DFT results

Task: estimate the r2SCAN+D3(BJ) result for VS<sub>2</sub>H (R3m, No. 160).
Answer: m<sub>e</sub>* 0.96 m0